Computed values

Formula & Symmetry & System & Method & Remark & Result \\
\hline
In2Ni4La3 & C2/m, No. 12 & - & SOGGA & doubtful: the average over energy may be far from the value at the Fermi level itself, and can even change the other way & density of states within about 0.4 eV of the Fermi level 0.789 states/eV per atom \\
TlNaCl4 & I41/a, No. 88 & - & PBEsol & - & calculated band gap 2.00 eV \\
MgSr8Ba2 & C2/m, No. 12 & (110) slab, 12.1 Å thick layer & r2SCAN+SOC & doubtful: it includes the strain energy of another functional's geometry & surface energy 0.39 J/m² \\
CaCo2As2 & I4/mmm & neutral Co vacancy, 25-atom cell, from the pure elements & PBEsol & - & formation energy 0.30 eV \\
AgSrGe3 & I4mm, No. 107 & neutral missing Ag atom (V_Ag), supercell of 25 atoms & PBEsol & - & density of states within about 0.4 eV of the Fermi level 0.318 states/eV per atom \\
Na2Li2HfO4 & C2/m & - & r2SCAN & - & lattice constant a 10.90 Å; lattice constant b 3.189 Å; lattice constant c 7.735 Å \\
Ru2PtCuAl2 & P4/mmm & (110) surface, 6.4 Å film & PBEsol & - & work function 4.92 eV \\
Y3AuZn2 & P-3m1 & (10-10) surface, 13.0 Å film & PBEsol & - & surface energy 1.28 J/m² \\
Cu2Ag2Co3 & R3m, No. 160 & - & MACE-MPA-0 (machine-learned potential) & - & elastic constant C44 39.18 GPa; Poisson's ratio (Hill average) 0.332; longitudinal speed of sound in a polycrystal 4.647 km/s; transverse speed of sound in a polycrystal 2.330 km/s; elastic Debye temperature 327.2 K \\
Mn3Sb & - & (111) surface slab, thickness ~9 Å, Rh replacing the outermost Mn atoms & rMS-RPBEl & - & work function 4.36 eV \\
TaNb4Ru5 & P4/m & (101) surface, 11.2 Å film & r2SCAN & - & surface energy 2.63 J/m² \\
AlSc6N7 & R-3, No. 148 & P dopant on a N site (P_N) (next to 6 Sc), sublattice concentration 1/14 & DD-r2SCANH & - & calculated widest gap near the Fermi level 0.837 eV; calculated gap between filled and empty levels 0.837 eV \\